Calculated properties

formula  system  method  remark  result
a free-standing (001) film of 12 cation layers cut from tetragonal (P42/nmc) HfO2  indexed on a 3.6 × 3.6 × 5.2 Å cell, bare  one-shot HSE06 on r2SCAN+rVV10 orbitals and geometries  not checked against measurements  surface energy γ (mean of both faces) 1.33 J/m²; total energy relative to the bulk m-phase (P21/c) 331.2 meV per cation; parent-crystal ΔE vs. bulk monoclinic (P21/c) 155.5 meV per cation
freestanding (111)-oriented Hf0.5Zr0.5O2 thin film 2 cation layers thick, cut from the ferroelectric orthorhombic Pca2_1 phase  polar c axis, layer-by-layer Hf/Zr ordering, OH⁻ and H⁺ adsorbed on the positive and negative faces respectively, each at 1 per 45 Å²  HSE06 on r2SCAN+rVV10 geometries  not checked against measurements  surface energy γ (mean of both faces, relative to the crystal and free H2O at 0 K) 0.93 J/m²; relative energy (references: bulk monoclinic P21/c and free H2O, 0 K) 728.3 meV per cation; parent-crystal ΔE vs. bulk monoclinic (P21/c) 66.5 meV per cation; ΔE_rxn per pair of charges added to the faces (clean-slab reference, H2O consumed, exothermic if negative) -1.423 eV
vacuum-separated ZrO2 (112) slab containing 8 cation planes and constructed from the tetragonal structure (space group P42/nmc)  reference cell for hkl: 3.6 × 3.6 × 5.2 Å, adsorbate loading per face: 3 HF per 37 Å²  PBEsol on r2SCAN+rVV10 geometries  not checked against measurements; it may have no barrier to the lower form; only metastable  surface energy γ (mean of both faces, relative to the crystal and free HF at 0 K) -0.96 J/m²; relative energy (references: bulk monoclinic P21/c and free HF, 0 K) -199.0 meV per cation; energy of adsorption on the initially bare film, per HF (negative when energetically favoured) -1.964 eV